DFT results

Task: estimate the MACE-MPA-0 (machine-learned potential) result for Ni substituting for Pd (site 2 of 3) in Y2Pd4CuGa3 (space group C222) (1 in 12).
Answer: energy of substitution 0.62 eV

Task: estimate the DFT (PBEsol) result for a (001)-oriented surface of Co6NbTi5 (space group Immm) (11.7 Å thick layer).
Answer: vacuum work function 4.26 eV

Q: What does hybrid DFT (HSE06) give for Be2Si2As3P (space group C2)?
A: The B0 is 89 GPa.

Task: estimate the DFT (r2SCAN) result for SnInPd3Ni3 (space group Pm).
Answer: formation energy per atom -0.25 eV atom⁻¹

Q: What does HSEsol give for a free-standing 2D crystal of YBr3?
A: The ionisation energy is 8.43 eV.

Task: estimate the DFT (r2SCAN) result for the point defect Hf_{Nb} in GaZn3Nb2 (space group R-3m) (1 of 8 replaced).
Answer: energy of substitution -0.12 eV

Task: estimate the EV93 result for the (110) surface of Hf2MnRh (space group Fm-3m) (9.0 Å film).
Answer: D(E) averaged from about 0.2 eV below to about 0.2 eV above EF 0.728 states/eV per atom, degree of spin polarisation around EF -45.37 % and largest local magnetic moment (spin contribution) 2.673 μ_B

Q: What does hybrid DFT (HSE06) give for the point defect Na_{Rb} in RbH2SeI (space group Pmma) (1 of 8 replaced)?
A: The lattice constant a is 10.04 Å, the cell parameter along the b axis is 5.128 Å, the c is 6.715 Å, the average bond length at the dopant site (10 nearest neighbors) is 3.648 Å and the per-atom volume change ΔV/V0 is -2.673 %.

Q: What does hybrid DFT (HSE06) give for Sn2Au2PdSb2 (space group C2/m)?
A: The D(E) averaged from about 0.2 eV below to about 0.2 eV above EF is 0.373 states/eV per atom.

Task: estimate the r2SCAN+D3(BJ)-ATM result for a (001)-oriented surface of In2Ba2O5 (space group C2/m) (11.9 Å thick layer).
Answer: ionisation energy 4.90 eV

Q: What does PET-MAD-S 1.6 (machine-learned potential) give for a (100)-oriented surface of AgYSSe (space group P21) (12.5 Å thick layer)?
A: The surface energy per unit area is 0.57 J/m².

Task: estimate the r2SCAN+D3(BJ) result for the neutral point defect In_{Ga} (site 2 of 4) in Ga4In4SeTe7 (space group Pm) (supercell of 32 atoms).
Answer: mean outward relaxation of the nearest neighbours around the defect 0.128 Å and maximum displacement of a host atom from its unrelaxed position 0.190 Å

Task: estimate the DFT (r2SCAN) result for the neutral point defect V_{S} (site 2 of 2) in Cu2SrBaS2F2 (space group P4mm) (supercell of 32 atoms).
Answer: mean outward relaxation of the nearest neighbours around the defect -0.260 Å and maximum displacement of a host atom from its unrelaxed position 0.286 Å

Q: What does DFT (LDA) give for the point defect Pb_{In} in Al3InP4 (space group P-4m2) (1 of 4 replaced)?
A: The computed widest band gap in the vicinity of the Fermi level is 0.822 eV and the computed electronic gap between occupied and empty levels is 0.000 eV.

Task: estimate the PBEsol+DMFT result for the point defect Ni_{Li} (site 1 of 2) in PbLi2F6 (space group R3) (1 of 8 replaced).
Answer: maximum dynamically screened moment of a d shell in the paramagnetic state 1.919 μ_B and maximum equal-time d-shell moment 1.942 μ_B

Task: estimate the SevenNet-l3i5 (machine-learned potential) result for the point defect Pd_{Cu} in InCu4Tb (space group F-43m) (1 of 16 replaced).
Answer: energy of substitution -0.96 eV